Q: What does vdW-DF-cx give for rhombohedral Y2CoTiO6 (R-3, #148)?
A: The near-Fermi-level density of states (DOS, window half-width ≈ 0.2 eV) is 0.312 states/eV per atom, the spin polarization near the Fermi level is 99.59 % and the maximum local spin moment is 0.860 Bohr magnetons.